Calculated properties

We ran PBEsol on the point defect Sn(Ge) (site 2 of 2) in La5Ge2Te in Fmmm, No. 69 (substitution level 1/8) and found that its substitution energy is 0.28 eV. When AuBi(110) surface in Fm-3m, No. 225 (slab thickness = 18.6 Å) is calculated with PBEsol, the work function is 4.51 eV.